Calculated properties

compound, system, functional, remark, d(Ru–F) at the transition state for the bond being cleaved [angstrom], net QTAIM charge on the adsorbate in the transition state [e], zero-point energy correction to the forward activation energy [eV]
the reaction RuF* → Ru* + F* on Ru(0001) precovered with 15.7 Si per nm², 1.02 nm² cell, rev-vdW-DF2, "the barrier may be too high, as the path starts above the reactants' lowest state; the saddle has no imaginary mode on a rigid slab; the layer is metastable; an earlier saddle may be higher", 2.72, -1.76, -0.01